Calculated properties

formula	case	theory	remark	result
amorphous InGaZnO4	O atom (bonded to 1 In and 3 Zn; 3.00 Å from the defect) at interstitial H (charge -1; as a hydroxyl; nearest metals Ga at 2.7 Å, In at 2.8 Å, In at 2.8 Å, Zn at 2.9 Å and In at 2.9 Å)	HSE06 on r2SCAN geometries	such values missed their lab check; a learned potential made the glass; it may ionize in a larger cell; metals trap two of the electrons, and in HSE06 such forms are almost never as stable as charge +1	C_Q (e²qQ/h) of ¹⁷O 1.24 MHz
amorphous In-Ga-Zn oxide (In:Ga:Zn = 2:1:1)	O atom (bonded to 2 In and 1 Ga; 3.25 Å from the defect) at an O vacancy holding one H (charge +1; as H on metal; the missing O was bonded to 3 In and 1 Zn; nearest metals Zn at 1.9 Å, In at 2.1 Å, In at 2.5 Å, In at 2.6 Å and Zn at 3.5 Å)	LAK on r2SCAN geometries	such values missed their lab check; a learned potential made the glass	C_Q (e²qQ/h) of ¹⁷O 4.05 MHz
amorphous mixed oxide of indium, gallium and zinc in the atomic proportions 3:1:2	O atom (bonded to 1 In and 2 Ga; 3.59 Å from the defect) at interstitial H (charge -1; as a hydroxyl; nearest metals Ga at 2.5 Å, In at 2.8 Å, Zn at 2.8 Å, Zn at 3.2 Å and Ga at 3.3 Å)	HSE06 on r2SCAN geometries	such values missed their lab check; a learned potential made the glass; it may ionize in a larger cell; metals trap two of the electrons, and in HSE06 such forms are almost never as stable as charge +1	C_Q (e²qQ/h) of ¹⁷O 4.19 MHz
amorphous In-Ga-Zn oxide (In:Ga:Zn = 1:3:2)	O atom (bonded to 1 In, 1 Ga and 1 Zn; 2.75 Å from the defect) at interstitial H (charge -1; as a hydroxyl; nearest metals Zn at 2.4 Å, Zn at 2.5 Å, Ga at 2.5 Å, Zn at 2.8 Å and In at 3.1 Å)	r2SCAN	such values missed their lab check; a learned potential made the glass; metals trap two of the electrons, and in HSE06 such forms are almost never as stable as charge +1; includes a lasting rearrangement of the glass	C_Q (e²qQ/h) of ¹⁷O 5.08 MHz; asymmetry parameter of the nuclear quadrupole interaction 0.17
non-crystalline In-Ga oxide of metal composition In:Ga = 3:1	O atom (bonded to 2 In and 2 Ga; 3.54 Å from the defect) at an O vacancy holding one H (charge -1; as H on metal; the missing O was bonded to 3 In and 1 Ga; nearest metals In at 2.1 Å, Ga at 2.2 Å, In at 2.5 Å, In at 2.7 Å and In at 3.7 Å)	HSE06 on r2SCAN geometries	such values missed their lab check; a learned potential made the glass; it may ionize in a larger cell; metals trap two of the electrons, and in HSE06 such forms are almost never as stable as charge +1; the sign means little, as η is near 1	C_Q (e²qQ/h) of ¹⁷O 1.78 MHz
amorphous mixed oxide of indium, gallium and zinc in the atomic proportions 1:2:1	O atom (bonded to 1 In, 1 Ga and 2 Zn; 3.14 Å from the defect) at an O vacancy holding one H (charge -1; as H on metal; the missing O was bonded to 1 In, 2 Ga and 1 Zn; nearest metals Zn at 1.8 Å, In at 2.2 Å, Ga at 2.4 Å, Ga at 3.1 Å and Zn at 3.4 Å)	HSE06 on r2SCAN geometries	such values missed their lab check; a learned potential made the glass; it may ionize in a larger cell; metals trap two of the electrons, and in HSE06 such forms are almost never as stable as charge +1	C_Q (e²qQ/h) of ¹⁷O 2.65 MHz
amorphous mixed oxide of indium, gallium and zinc in the atomic proportions 1:3:6	O atom (bonded to 1 Ga and 2 Zn; 3.01 Å from the defect) at an O vacancy holding one H (charge +1; as H on metal; the missing O was bonded to 2 Ga and 1 Zn; nearest metals Ga at 1.8 Å, Zn at 2.3 Å, Ga at 2.3 Å, Zn at 3.1 Å and Ga at 3.1 Å)	HSE06 on r2SCAN geometries	such values missed their lab check; a learned potential made the glass	C_Q (e²qQ/h) of ¹⁷O 5.21 MHz
non-crystalline In-Ga oxide of metal composition In:Ga = 1:5	O atom (bonded to 2 In and 1 Ga at 1.81 to 2.14 Å), melt-quench model no. 2, without defects	r2SCAN with semicore states	such values missed their lab check; a learned potential made the glass	C_Q (e²qQ/h) of ¹⁷O 5.05 MHz
non-crystalline Ga-Zn oxide of metal composition Ga:Zn = 1:1	O atom (bonded to 1 Ga and 2 Zn; 3.74 Å from the defect) at interstitial H (charge -1; as a hydroxyl; nearest metals Ga at 2.4 Å, Zn at 2.4 Å, Ga at 2.7 Å, Ga at 2.8 Å and Ga at 2.8 Å)	r2SCAN	such values missed their lab check; a learned potential made the glass; metals trap two of the electrons, and in HSE06 such forms are almost never as stable as charge +1; includes a lasting rearrangement of the glass	C_Q (e²qQ/h) of ¹⁷O 4.94 MHz; asymmetry parameter of the nuclear quadrupole interaction 0.60
amorphous mixed oxide of indium, gallium and zinc in the atomic proportions 4:1:1	O atom (bonded to 4 In; 3.62 Å from the defect) at an O vacancy (charge 0; the missing O was bonded to 4 In; nearest metals In at 1.6 Å, In at 2.0 Å, In at 2.2 Å, In at 2.6 Å and Ga at 3.7 Å)	HSE06 on r2SCAN geometries	such values missed their lab check; a learned potential made the glass; it may ionize in a larger cell; the sign means little, as η is near 1	C_Q (e²qQ/h) of ¹⁷O -1.00 MHz